DFT results

With r2SCAN+rVV10 on rescaled r2SCAN geometries, we obtain for B bound to the C vacancy in Mo2C [Pbcn, #60] (B with 6 Mo neighbors, incl. vacancy formation, μ_B from α-B, μ_C from elemental C) (remark: not checked against measurements) a solution energy (without zero-point energy) of -0.02 eV.